[r2SCAN meta-GGA] wurtzite AlN, B(Al)–S(N) pair, charge +1, atom: Al with 3 N at 1.85 Å and 1 S at 2.26 Å, 2.3 Å from the defect: QTAIM atomic charge of Al in the ground state = 2.38 e, change in Al Bader charge relative to the perfect crystal = -0.02 e